Crystal; Symmetry; Case; Functional; Remark; Result
monoclinic HfO2; P2_1/c; substitutional Co on the Hf site (Co_Hf), spin magnetic moments of 4 and 3 μB in charge states -1 and -2, respectively; HSE06 hybrid DFT; "the host also self-traps holes; such barriers missed their lab check, and real ones can be far lower"; hole capture barrier from Marcus theory (initial charge state -2) 0.38 eV
diamond cubic Si; Fd-3m; Au at an interstitial site (Au_i), spin magnetic moments of 0 and 1 μB in charge states +1 and 0, respectively; HISS; "one charge is never the lowest (negative U); other motions may carry the capture; one vibration describes it poorly; from an extrapolated curve; such barriers missed their lab check, and real ones can be far lower"; hole capture barrier from Marcus theory (initial charge state 0) 1.86 eV